HSE06 on r²SCAN geometries gives Na interstitial at a threading edge dislocation in gallium nitride in P6_3mc (Burgers vector 1/3⟨11-20⟩, line along [0001], glide plane (1-100), core structure: 8 ring, one defect per 10.4 Å of line) (remark: the same calculation in r2SCAN missed its lab check in Si; the clean core has a lower form, which was corrected for; the core shifts or is rebuilt, so it depends on the defects' spacing) a segregation energy to the dislocation for charge state +1, sign chosen so that positive means attraction of 3.87 eV.